Computed values

PBEsol ΔSCF on r2SCAN+rVV10 geometries run on β-Si3N4(0001) with 6.0 NH2 and 6.0 NH per nm², surface N atom (bonded to Si, and to Mo of the adsorbate; accepting an H bond from N; 0.1 Å below the adsorbate-free surface's top heavy atom) beside the adsorbed product of the step N-H* + MoF6 → N-MoF5* + HF, coverage 0.67 per nm² (remark: its lab check passed, but had no case like this; the product may have lower forms; less sure, as electrons probably drifted into a level that the hole pulls down) finished: N 1s core ionization energy (relative to the vacuum level of the surface with no adsorbate, calibrated using one experimental peak) = 400.66 eV, binding energy offset of the nitrogen 1s photoemission peak from the substrate's own peak = 0.11 eV
r2SCAN ΔSCF on r2SCAN+rVV10 geometries run on OH-terminated amorphous SiO2 (4.1 OH nm⁻²), N atom (in a molecule with no bond to the surface; bonded to H and 2 C) of intact adsorbed imidazole, adsorbed at an areal density of 0.69/nm² (remark: its lab check passed, but had no case like this; one small patch, and a learned potential made the glass; the surface is metastable, as it has a lower form) finished: N 1s core ionization energy (relative to the vacuum level of the surface with no adsorbate, calibrated using one experimental peak) = 406.49 eV